| Formula | Space group | Theory | Remark | Highest zone-center phonon [cm-1] |
|---|---|---|---|---|
| Au3CuSn4 | C2/m | PET-MAD-S 1.6 (machine-learned potential) | without LO-TO splitting | 203 |